Q: What does r²SCAN give for ScZr3Zn6 (space group P21/m)?
A: The resistivity times mean free path along worst axis is 38.2 ×10⁻¹⁶ Ω m².

Task: estimate the r²SCAN result for La2Pd3PtAl4 (space group P-4m2, No. 115).
Answer: resistivity times mean free path along worst axis 33.5 ×10⁻¹⁶ Ω m²

Task: estimate the r²SCAN result for La3Ir2Pd2Si4 (space group Immm, No. 71).
Answer: resistivity times mean free path along worst axis 29.2 ×10⁻¹⁶ Ω m²

Q: What does r²SCAN give for Mg2Ni2H5 (space group P4/mmm, No. 123)?
A: The resistivity times mean free path along worst axis is 32.3 ×10⁻¹⁶ Ω m².

Q: What does r²SCAN give for BaAg5 (space group P6/mmm)?
A: The resistivity times mean free path along worst axis is 21.5 ×10⁻¹⁶ Ω m².

Task: estimate the r²SCAN result for V4AlGeC2 (space group P-6m2, No. 187).
Answer: resistivity times mean free path along worst axis 49.2 ×10⁻¹⁶ Ω m²

Q: What does r²SCAN give for Ca2PdCu4Ge3 (space group P-4m2, No. 115)?
A: The resistivity times mean free path along worst axis is 43.9 ×10⁻¹⁶ Ω m².

Task: estimate the r²SCAN result for Ca3Pd (space group Pnma, No. 62).
Answer: resistivity times mean free path along worst axis 35.2 ×10⁻¹⁶ Ω m²

Q: What does r²SCAN give for LaPd4Au2 (space group I4/mmm, No. 139)?
A: The resistivity times mean free path along worst axis is 20.4 ×10⁻¹⁶ Ω m².

Task: estimate the r²SCAN result for Y2Al2Ge3 (space group C2/m, No. 12).
Answer: resistivity times mean free path along worst axis 42.0 ×10⁻¹⁶ Ω m²

Q: What does r²SCAN give for NbPt8Al2 (space group C2/m)?
A: The resistivity times mean free path along worst axis is 27.5 ×10⁻¹⁶ Ω m².

Task: estimate the r²SCAN result for Mg2PdAg5 (space group Pbam, No. 55).
Answer: resistivity times mean free path along worst axis 12.1 ×10⁻¹⁶ Ω m²